Simulation summary

| compound | space group | method | mean Sc Bader volume [Å³] | mean Ni Bader volume [Å³] | mean Al Bader volume [Å³] |
|---|---|---|---|---|---|
| Sc3NiAl2 | P4/mmm, no. 123 | r2SCAN | 11.9 | 21.9 | 25.3 |